Pd7GaTe2 in I4/mmm
functional: r2SCAN meta-GGA
volume-normalised absorption cross-section of a small spherical particle in water over 400–700 nm: 19 μm²/μm³
volume-normalised absorption cross-section of a small spherical particle in water over 700–1350 nm: 3.8 μm²/μm³

BaZrIr in #129
functional: r2SCAN meta-GGA
volume-normalised absorption cross-section of a small spherical particle in water over 400–700 nm: 15 μm²/μm³
volume-normalised absorption cross-section of a small spherical particle in water over 700–1350 nm: 7.9 μm²/μm³